Computed values

## Cs2CdI3Cl [No. 71]
r²SCAN+rVV10 results
electron effective mass m*: 0.49 m_e

## Y3Pt2Zn9 [No. 71]
r2SCAN results
absorption cross section per particle volume (C_abs/V) for a small sphere immersed in water, 400 to 700 nm: 22 μm²/μm³
absorption cross section per particle volume (C_abs/V) for a small sphere immersed in water, 700 to 1350 nm: 4.2 μm²/μm³

## La2PdSn8 [No. 123]
r2SCAN results
hyperbolic spectral bandwidth Δ(ħω): 0.00 eV
avg. Im ε_inter for λ from 800 to 2500 nm: 69

## Pd4Cu5Ag [No. 123]
r2SCAN results
zz component of the Ag electric-field-gradient tensor in its principal axis system: -3.22 ×10²¹ V/m²
EFG asymmetry parameter η at the Ag site: 0.00

## Sn3As2S6 [No. 147]
r²SCAN+rVV10 results
elastic constant C11: 50.7 GPa
elastic constant C12: 30.8 GPa
elastic constant C13: 27.7 GPa
elastic constant C33: 61.4 GPa
elastic constant C44: 21.9 GPa
elastic constant C14: 9.4 GPa

## CaV2O4 [No. 160]
r²SCAN+U results
mean Bader charge on calcium atoms: 1.55 e
mean Bader charge on vanadium atoms: 1.91 e
mean Bader charge on oxygen atoms: -1.34 e

## tau-Ti2Co21B6
r2SCAN results
mean Bader basin volume V_Bader of Ti: 9.1 Å³
mean Bader basin volume V_Bader of Co: 10.5 Å³
mean Bader basin volume V_Bader of B: 7.4 Å³

## C7H7N3O2 [Pc]
HSE06 results
calculated band gap Eg: 2.14 eV